formula & system & theory & remark & result \\
\hline
commensurately grown Si$_{0.5}$Ge$_{0.5}$ on the (001) surface of silicon & Ge vacancy (charge -2; 0.7 Å into the Si0.5Ge0.5 from the interface; nearest its centre are Si at 1.0 Å, Si at 2.1 Å and Si at 2.1 Å) in a stack & PBEsol on HSE06 geometries & atoms' shifts narrowly missed their lab check; one small model of the interface & initial-state Si 2p binding-energy shift caused by the defect (one atom 1.0 Å from the defect's centre) 0.39 eV; initial-state Si 2p binding-energy shift caused by the defect (mean over 2 atoms 2.1 Å from the defect's centre) -0.48 eV; initial-state Ge 2p binding-energy shift caused by the defect (one atom 2.1 Å from the defect's centre) -0.59 eV; initial-state Ge 2p binding-energy shift caused by the defect (one atom 3.4 Å from the defect's centre) -0.56 eV; initial-state Ge 2p binding-energy shift caused by the defect (one atom 3.5 Å from the defect's centre) -0.66 eV; initial-state Si 2p binding-energy shift caused by the defect (one atom 3.5 Å from the defect's centre) -0.48 eV \\
ZrO$_2$/SiO$_2$/Si(001) & Si dangling bond (backed by three Si) (charge 0; spin moment 1 μB; 0.6 Å into the Si from the Si/SiO2 interface at the channel's upper face; nearest its centre are Si at 0.0 Å, Si at 2.3 Å and Si at 2.4 Å) in a stack & PBEsol on HSE06 geometries & atoms' shifts narrowly missed their lab check; one small model of the interface & initial-state Si 2p binding-energy shift caused by the defect (one atom 0.0 Å from the defect's centre) 0.19 eV; initial-state Si 2p binding-energy shift caused by the defect (one atom 2.3 Å from the defect's centre) 0.04 eV; initial-state Si 2p binding-energy shift caused by the defect (mean over 2 atoms 2.4 Å from the defect's centre) 0.04 eV; initial-state Si 2p binding-energy shift caused by the defect (one atom 3.4 Å from the defect's centre) 0.05 eV; initial-state O 1s binding-energy shift caused by the defect (one atom 3.5 Å from the defect's centre) 0.00 eV; initial-state Si 2p binding-energy shift caused by the defect (one atom 3.5 Å from the defect's centre) 0.03 eV \\
SiO2 on Si(001) & Si dangling bond (backed by three Si, a centre of the Pb family) (charge 0; spin moment 1 μB; 1.0 Å into the Si from the interface; nearest its centre are Si at 0.0 Å, Si at 2.3 Å and Si at 2.4 Å) in a stack & PBEsol on HSE06 geometries & atoms' shifts narrowly missed their lab check; one small model of the interface & initial-state Si 2p binding-energy shift caused by the defect (one atom 3.9 Å from the defect's centre) 0.01 eV; initial-state O 1s binding-energy shift caused by the defect (one atom 3.9 Å from the defect's centre) 0.00 eV; initial-state Si 2p binding-energy shift caused by the defect (mean over 2 atoms 4.0 Å from the defect's centre) 0.00 eV; initial-state O 1s binding-energy shift caused by the defect (one atom 4.1 Å from the defect's centre) -0.01 eV; initial-state O 1s binding-energy shift caused by the defect (one atom 4.2 Å from the defect's centre) -0.01 eV \\
Si$_3$N$_4$/GaN system (polar GaN orientations) & N vacancy (charge +1; 3.4 Å into the amorphous Si3N4 from the interface at the Ga face (0001) of GaN; nearest its centre are Si at 1.6 Å, Si at 1.6 Å and Si at 2.2 Å) in a stack & PBEsol on HSE06 geometries & atoms' shifts narrowly missed their lab check; one small model of the interface & initial-state Si 2p binding-energy shift caused by the defect (one atom 1.6 Å from the defect's centre, the lower in value of 2 sorts there) 0.66 eV; initial-state Si 2p binding-energy shift caused by the defect (one atom 1.6 Å from the defect's centre, the higher in value of 2 sorts there) 0.79 eV; initial-state Si 2p binding-energy shift caused by the defect (one atom 2.2 Å from the defect's centre) 0.94 eV; initial-state N 1s binding-energy shift caused by the defect (one atom 2.7 Å from the defect's centre, the 4th highest in value of 4 sorts there) 0.54 eV; initial-state N 1s binding-energy shift caused by the defect (one atom 2.7 Å from the defect's centre, the 3rd highest in value of 4 sorts there) 0.64 eV; initial-state N 1s binding-energy shift caused by the defect (one atom 2.7 Å from the defect's centre, the 2nd highest in value of 4 sorts there) 0.85 eV \\
HfO$_2$/SiO$_2$ on Si$_{0.75}$Ge$_{0.25}$(001) pseudomorphically strained to Si & N on Si's site with added H (charge 0; 3.2 Å into the Si0.75Ge0.25 from the Si0.75Ge0.25/SiO2 interface at the channel's upper face; nearest its centre are H at 1.0 Å, N at 1.0 Å and Si at 2.1 Å) in a stack & PBEsol on HSE06 geometries & atoms' shifts narrowly missed their lab check; one small model of the interface; the alloy is an ordered stand-in & initial-state Si 2p binding-energy shift caused by the defect (one atom 3.8 Å from the defect's centre, the higher in value of 2 sorts there) 0.19 eV; initial-state Si 2p binding-energy shift caused by the defect (mean over 2 atoms 3.9 Å from the defect's centre) -0.18 eV; initial-state Si 2p binding-energy shift caused by the defect (one atom 4.1 Å from the defect's centre) -0.04 eV; initial-state Si 2p binding-energy shift caused by the defect (one atom 4.2 Å from the defect's centre) -0.10 eV; initial-state Si 2p binding-energy shift caused by the defect (one atom 4.4 Å from the defect's centre, the lower in value of 2 sorts there) -0.06 eV; initial-state Si 2p binding-energy shift caused by the defect (one atom 4.4 Å from the defect's centre, the higher in value of 2 sorts there) 0.02 eV \\
orthorhombic Hf0.5Zr0.5O2(100) on amorphous SiO2 & O vacancy with added Cl (charge 0; spin moment 1 μB; 0.6 Å into the orthorhombic Hf0.5Zr0.5O2 from the interface; nearest its centre are Cl at 0.0 Å, Zr at 2.4 Å and Hf at 2.5 Å) in a stack & PBEsol on HSE06 geometries & atoms' shifts narrowly missed their lab check; one small model of the interface; the alloy is an ordered stand-in & initial-state Si 2p binding-energy shift caused by the defect (one atom 2.8 Å from the defect's centre) 0.18 eV; initial-state Hf 4f binding-energy shift caused by the defect (one atom 2.8 Å from the defect's centre) 0.24 eV; initial-state Si 2p binding-energy shift caused by the defect (one atom 2.9 Å from the defect's centre) 0.20 eV; initial-state O 1s binding-energy shift caused by the defect (one atom 2.9 Å from the defect's centre, the lower in value of 2 sorts there) -0.12 eV; initial-state O 1s binding-energy shift caused by the defect (mean over 2 atoms 2.9 Å from the defect's centre, the higher in value of 2 sorts there) 0.10 eV; initial-state O 1s binding-energy shift caused by the defect (one atom 3.0 Å from the defect's centre) 0.13 eV \\
SiO$_2$/Si$_3$N$_4$ & O vacancy (charge 0; 5.2 Å into the amorphous SiO2 from the interface; nearest its centre are Si at 1.3 Å, Si at 1.4 Å and O at 2.2 Å) in a stack & PBEsol on HSE06 geometries & atoms' shifts narrowly missed their lab check; one small model of the interface & initial-state Si 2p binding-energy shift caused by the defect (one atom 1.3 Å from the defect's centre) -0.06 eV; initial-state Si 2p binding-energy shift caused by the defect (one atom 1.4 Å from the defect's centre) -0.12 eV; initial-state O 1s binding-energy shift caused by the defect (one atom 2.2 Å from the defect's centre) 0.13 eV; initial-state O 1s binding-energy shift caused by the defect (one atom 2.3 Å from the defect's centre) 0.05 eV; initial-state O 1s binding-energy shift caused by the defect (mean over 2 atoms 2.4 Å from the defect's centre) 0.09 eV; initial-state O 1s binding-energy shift caused by the defect (one atom 2.6 Å from the defect's centre) 0.03 eV \\
a-SiO$_2$ on a-InGaZnO$_4$ (model 2) & O vacancy with added N (charge 0; spin moment 1 μB; 1.8 Å into the amorphous SiO2 from the interface; nearest its centre are N at 0.0 Å, Si at 1.7 Å and In at 2.1 Å) in a stack & PBEsol on HSE06 geometries & atoms' shifts narrowly missed their lab check; one small model of the interface & initial-state Si 2p binding-energy shift caused by the defect (one atom 1.7 Å from the defect's centre) 0.08 eV; initial-state In 3d binding-energy shift caused by the defect (one atom 2.1 Å from the defect's centre) -0.10 eV; initial-state O 1s binding-energy shift caused by the defect (one atom 2.7 Å from the defect's centre, the 3rd highest in value of 3 sorts there) 0.08 eV; initial-state O 1s binding-energy shift caused by the defect (one atom 2.7 Å from the defect's centre, the 2nd highest in value of 3 sorts there) 0.16 eV; initial-state O 1s binding-energy shift caused by the defect (one atom 2.7 Å from the defect's centre, the highest in value of 3 sorts there) 0.22 eV; initial-state O 1s binding-energy shift caused by the defect (one atom 2.8 Å from the defect's centre) 0.06 eV \\
SiO$_2$/GaN(1$\bar{1}$00) & O vacancy (charge +2; 1.4 Å into the amorphous SiO2 from the interface; nearest its centre are Si at 2.2 Å, O at 2.3 Å and O at 2.3 Å) in a stack & PBEsol on HSE06 geometries & atoms' shifts narrowly missed their lab check; one small model of the interface & initial-state Si 2p binding-energy shift caused by the defect (one atom 2.8 Å from the defect's centre) 0.93 eV; initial-state N 1s binding-energy shift caused by the defect (one atom 2.9 Å from the defect's centre) 0.92 eV; initial-state O 1s binding-energy shift caused by the defect (one atom 3.0 Å from the defect's centre, the lower in value of 2 sorts there) 0.80 eV; initial-state O 1s binding-energy shift caused by the defect (one atom 3.0 Å from the defect's centre, the higher in value of 2 sorts there) 1.49 eV; initial-state Ga 2p binding-energy shift caused by the defect (one atom 3.0 Å from the defect's centre) 1.02 eV; initial-state Ga 2p binding-energy shift caused by the defect (one atom 3.3 Å from the defect's centre) 0.89 eV \\
Si4O5N2 on Si(001) & N vacancy (charge -1; 1.6 Å into the amorphous Si4O5N2 from the interface; nearest its centre are Si at 1.0 Å, Si at 1.5 Å and Si at 2.1 Å) in a stack & PBEsol on HSE06 geometries & atoms' shifts narrowly missed their lab check; one small model of the interface & initial-state Si 2p binding-energy shift caused by the defect (one atom 1.0 Å from the defect's centre) -1.49 eV; initial-state Si 2p binding-energy shift caused by the defect (one atom 1.5 Å from the defect's centre) -0.61 eV; initial-state Si 2p binding-energy shift caused by the defect (one atom 2.1 Å from the defect's centre) -0.80 eV; initial-state N 1s binding-energy shift caused by the defect (one atom 2.5 Å from the defect's centre, the lower in value of 2 sorts there) -0.55 eV; initial-state N 1s binding-energy shift caused by the defect (one atom 2.5 Å from the defect's centre, the higher in value of 2 sorts there) -0.49 eV; initial-state N 1s binding-energy shift caused by the defect (one atom 2.7 Å from the defect's centre) -0.34 eV \\
SiO$_2$ on the {0001} faces of 4H-SiC & O vacancy with added F (charge -1; 0.8 Å into the amorphous SiO2 from the interface at the Si face (0001) of 4H-SiC; nearest its centre are F at 1.0 Å, Si at 1.6 Å and Si at 1.9 Å) in a stack & PBEsol on HSE06 geometries & atoms' shifts narrowly missed their lab check; one small model of the interface; the passivant doesn't stay bonded at the defect & initial-state Si 2p binding-energy shift caused by the defect (one atom 1.6 Å from the defect's centre) -0.49 eV; initial-state Si 2p binding-energy shift caused by the defect (one atom 1.9 Å from the defect's centre) -0.45 eV; initial-state O 1s binding-energy shift caused by the defect (one atom 2.3 Å from the defect's centre) -0.58 eV; initial-state C 1s binding-energy shift caused by the defect (one atom 2.4 Å from the defect's centre) -0.73 eV; initial-state Si 2p binding-energy shift caused by the defect (one atom 2.5 Å from the defect's centre) -0.43 eV; initial-state C 1s binding-energy shift caused by the defect (one atom 2.7 Å from the defect's centre) -0.36 eV \\
HfO$_2$/SiO$_2$/Si(110) & O vacancy (charge 0; 1.0 Å into the amorphous SiO2 from the SiO2/HfO2 interface nearest the channel's upper face; nearest its centre are Si at 1.4 Å, Hf at 2.2 Å and O at 2.5 Å) in a stack & PBEsol on HSE06 geometries & atoms' shifts narrowly missed their lab check; one small model of the interface & initial-state Si 2p binding-energy shift caused by the defect (one atom 1.4 Å from the defect's centre) -0.62 eV; initial-state Hf 4f binding-energy shift caused by the defect (one atom 2.2 Å from the defect's centre) -0.10 eV; initial-state O 1s binding-energy shift caused by the defect (one atom 2.5 Å from the defect's centre, the lower in value of 2 sorts there) -0.28 eV; initial-state O 1s binding-energy shift caused by the defect (one atom 2.5 Å from the defect's centre, the higher in value of 2 sorts there) 0.16 eV; initial-state Hf 4f binding-energy shift caused by the defect (one atom 2.5 Å from the defect's centre) -0.10 eV; initial-state O 1s binding-energy shift caused by the defect (one atom 2.6 Å from the defect's centre, the lower in value of 2 sorts there) -0.34 eV \\
SiO2 on Si0.75Ge0.25(001) strained to Si & Si dangling bond (backed by three Si) (charge 0; spin moment 1 μB; 0.8 Å into the Si0.75Ge0.25 from the interface; nearest its centre are Si at 0.0 Å, Si at 2.3 Å and Si at 2.3 Å) in a stack & PBEsol on HSE06 geometries & atoms' shifts narrowly missed their lab check; one small model of the interface; the alloy is an ordered stand-in & initial-state Si 2p binding-energy shift caused by the defect (one atom 0.0 Å from the defect's centre) 0.24 eV; initial-state Si 2p binding-energy shift caused by the defect (mean over 2 atoms 2.3 Å from the defect's centre) 0.03 eV; initial-state Si 2p binding-energy shift caused by the defect (one atom 2.4 Å from the defect's centre) 0.07 eV; initial-state O 1s binding-energy shift caused by the defect (one atom 3.3 Å from the defect's centre) 0.01 eV; initial-state O 1s binding-energy shift caused by the defect (one atom 3.4 Å from the defect's centre) 0.00 eV; initial-state Si 2p binding-energy shift caused by the defect (mean over 2 atoms 3.4 Å from the defect's centre) 0.03 eV \\
Si$_2$N$_2$O film on the Si(001) substrate & Si dangling bond (backed by three Si) with added F (charge 0; 0.3 Å into the Si from the interface; nearest its centre are F at 0.8 Å, Si at 0.8 Å and Si at 2.7 Å) in a stack & PBEsol on HSE06 geometries & atoms' shifts narrowly missed their lab check; one small model of the interface & initial-state Si 2p binding-energy shift caused by the defect (one atom 4.1 Å from the defect's centre) 0.04 eV; initial-state N 1s binding-energy shift caused by the defect (one atom 4.1 Å from the defect's centre) -0.04 eV; initial-state Si 2p binding-energy shift caused by the defect (one atom 4.2 Å from the defect's centre) 0.01 eV; initial-state Si 2p binding-energy shift caused by the defect (one atom 4.3 Å from the defect's centre) -0.08 eV \\
HfO$_2$ film on the Si(001) substrate & Si vacancy (charge -1; spin moment 1 μB; 4.6 Å into the Si from the interface; nearest its centre are Si at 0.8 Å, Si at 2.1 Å and Si at 2.2 Å) in a stack & PBEsol on HSE06 geometries & atoms' shifts narrowly missed their lab check; one small model of the interface; atoms move off their sites & initial-state Si 2p binding-energy shift caused by the defect (mean over 2 atoms 4.0 Å from the defect's centre, the lower in value of 2 sorts there) -0.34 eV; initial-state Si 2p binding-energy shift caused by the defect (one atom 4.0 Å from the defect's centre, the higher in value of 2 sorts there) -0.18 eV; initial-state Si 2p binding-energy shift caused by the defect (one atom 4.2 Å from the defect's centre) -0.22 eV \\